First-principles data

- ScRhAl5 in P4/mmm, (101) surface: r2SCAN meta-GGA γ_surf 1.63 J m⁻²
- Ag2CdGeS4 in #31, (120) surface: r2SCAN meta-GGA (remark: perhaps lowered by a distortion) γ_surf 0.25 J m⁻²
- Ti4MnRu3 in P4/mmm, (112) surface: r2SCAN meta-GGA γ_surf 2.78 J m⁻²
- Ir3MgSc2 in #65, (131) surface: r2SCAN meta-GGA γ_surf 2.12 J m⁻²
- Ba6BiP3 in #11, (20-1) surface: r2SCAN meta-GGA (remark: perhaps lowered by a distortion) γ_surf 0.48 J m⁻²
- As4CdMgSn2 in #82, (001) surface: r2SCAN meta-GGA γ_surf 0.70 J m⁻²
- O32TiY15 in #8, (120) surface: r2SCAN meta-GGA (remark: may be polar) γ_surf 0.81 J m⁻²
- Mg4STe3 in #31, (110) surface: r²SCAN+rVV10 γ_surf 0.47 J m⁻²